DFT results

Crystal & System & Functional & Acceptor ionization energy (0/-) [eV] & Transition level ε(0/-) measured down from the CBM [eV] \\
\hline
rutile (titanium(IV) oxide) & point defect Ir_{Ti} & HSE06 & 1.83 & 1.57 \\